Relaxed structures from a DFT study of Hf(HF)(NH)F adsorbed on Hf/N-terminated HfN(100)

They can include metastable forms and reference structures, such as a clean host or a free molecule. Learned potentials proposed many of the starting structures, and made any amorphous part.

A slab (F2H2Hf41N41), relaxed in rev-vdW-DF2 with the first 40 atoms held:
86
Lattice="10.1277 0 0 0 10.1277 0 0 0 25" pbc="T T F"
N 0.01 0 6
Hf 5.074 0 6
N 3.048 1.013 6
Hf 8.112 1.013 6
Hf 1.023 2.026 6
N 6.087 2.026 6
Hf 4.061 3.038 6
N 9.125 3.038 6
N 2.035 4.051 6
Hf 7.099 4.051 6
Hf 0.01 5.064 6
N 5.074 5.064 6
Hf 3.048 6.077 6
N 8.112 6.077 6
N 1.023 7.089 6
Hf 6.087 7.089 6
N 4.061 8.102 6
Hf 9.125 8.102 6
Hf 2.035 9.115 6
N 7.099 9.115 6
Hf 0.01 0 8.265
N 5.074 0 8.265
Hf 3.048 1.013 8.265
N 8.112 1.013 8.265
N 1.023 2.026 8.265
Hf 6.087 2.026 8.265
N 4.061 3.038 8.265
Hf 9.125 3.038 8.265
Hf 2.035 4.051 8.265
N 7.099 4.051 8.265
N 0.01 5.064 8.265
Hf 5.074 5.064 8.265
N 3.048 6.077 8.265
Hf 8.112 6.077 8.265
Hf 1.023 7.089 8.265
N 6.087 7.089 8.265
Hf 4.061 8.102 8.265
N 9.125 8.102 8.265
N 2.035 9.115 8.265
Hf 7.099 9.115 8.265
Hf 8.133 1 10.524
Hf 1.028 1.995 10.52
Hf 4.05 3.024 10.525
Hf 7.098 4.05 10.509
Hf 0.021 5.077 10.525
N 5.07 5.061 10.55
Hf 3.038 6.103 10.525
Hf 6.073 7.098 10.525
Hf 9.155 8.116 10.518
Hf 5.047 10.123 10.524
N 0.009 0 10.576
N 3.043 1.01 10.563
N 6.091 2.02 10.556
N 9.129 3.04 10.559
N 2.035 4.049 10.561
N 8.111 6.084 10.557
N 1.025 7.096 10.562
N 4.055 8.107 10.562
Hf 2.027 9.12 10.63
N 7.101 9.115 10.551
Hf 6.104 2.03 12.702
Hf 9.124 3.059 12.702
Hf 2.037 4.056 12.703
Hf 5.073 5.05 12.697
Hf 8.09 6.071 12.7
Hf 7.093 9.112 12.691
N 5.093 0.01 12.807
N 8.094 1.024 12.846
Hf 3.089 1.084 12.801
N 1.016 2.057 12.77
N 7.097 4.049 12.841
N 3.058 6.06 12.809
Hf 0.986 7.017 12.8
N 6.106 7.079 12.84
Hf 4.134 8.064 12.794
N 9.097 8.085 12.767
Hf 10.069 0.036 12.926
N 4.068 3.054 12.863
N -0.001 5.051 12.861
N 2.031 9.116 12.861
Hf 2.006 9.126 14.941
F 4.039 8.11 15.023
N 0.253 10.007 15.048
H 9.68 0.232 15.703
H 3.668 8.281 16.504
F 2.926 8.652 17.035

A slab (F2H2Hf41N41), relaxed in rev-vdW-DF2 with the first 40 atoms held:
86
Lattice="10.1277 0 0 0 10.1277 0 0 0 25" pbc="T T F"
N 0.01 0 6
Hf 5.074 0 6
N 3.048 1.013 6
Hf 8.112 1.013 6
Hf 1.023 2.026 6
N 6.087 2.026 6
Hf 4.061 3.038 6
N 9.125 3.038 6
N 2.035 4.051 6
Hf 7.099 4.051 6
Hf 0.01 5.064 6
N 5.074 5.064 6
Hf 3.048 6.077 6
N 8.112 6.077 6
N 1.023 7.089 6
Hf 6.087 7.089 6
N 4.061 8.102 6
Hf 9.125 8.102 6
Hf 2.035 9.115 6
N 7.099 9.115 6
Hf 0.01 0 8.265
N 5.074 0 8.265
Hf 3.048 1.013 8.265
N 8.112 1.013 8.265
N 1.023 2.026 8.265
Hf 6.087 2.026 8.265
N 4.061 3.038 8.265
Hf 9.125 3.038 8.265
Hf 2.035 4.051 8.265
N 7.099 4.051 8.265
N 0.01 5.064 8.265
Hf 5.074 5.064 8.265
N 3.048 6.077 8.265
Hf 8.112 6.077 8.265
Hf 1.023 7.089 8.265
N 6.087 7.089 8.265
Hf 4.061 8.102 8.265
N 9.125 8.102 8.265
N 2.035 9.115 8.265
Hf 7.099 9.115 8.265
Hf 8.102 0.989 10.519
Hf 1.023 2.025 10.514
Hf 4.072 3.049 10.52
N 2.037 4.056 10.549
Hf 7.094 4.074 10.518
Hf 0.001 5.071 10.52
Hf 3.076 6.087 10.52
Hf 9.097 8.101 10.518
Hf 2.051 9.103 10.522
Hf 5.09 10.095 10.519
N 3.059 1.012 10.558
N 6.087 2.022 10.554
N 9.119 3.033 10.561
N 5.081 5.069 10.578
N 8.105 6.083 10.588
N 1.024 7.089 10.569
Hf 6.096 7.1 10.603
N 4.067 8.099 10.562
N 7.101 9.112 10.584
N 0.012 10.124 10.554
Hf 0.036 0.002 12.696
Hf 3.044 1.026 12.699
Hf 6.087 2.031 12.693
Hf 9.137 3.026 12.706
Hf 2.025 4.046 12.695
Hf 1.03 7.086 12.707
N 5.068 0.021 12.771
N 8.126 1.026 12.829
N 1.026 2.025 12.849
N 4.058 3.02 12.832
N 7.11 4.029 12.798
Hf 5.047 5.002 12.831
Hf 8.168 6.042 12.803
N 3.037 6.063 12.789
Hf 4.026 8.115 12.812
N 9.164 8.106 12.769
N 2.034 9.117 12.848
N 0.023 5.062 12.859
N 6.083 7.097 12.862
Hf 7.139 9.178 12.976
H 4.378 7.83 14.802
F 5.082 5.193 14.915
N 7.014 8.915 15.025
Hf 6.174 7.092 15.18
H 7.396 9.489 15.779
F 6.591 6.561 16.984
